First-principles data

According to HSE06, the Sn_Si–V_Si complex in zinc-blende SiC (at the global minimum of its migration energy profile) (remark: not checked against measurements) has a relaxation volume (charge +1, Fermi level at the valence band top) of -2.2 Å³ and a relaxation volume (charge +1, Fermi level at the conduction band bottom) of -2.6 Å³.
At the PBEsol level, Pt_i in theta-Al2O3 (No. 12) (at the global minimum of its migration energy profile) (remark: not checked against measurements) shows a relaxation volume (charge 0) of 19.4 Å³.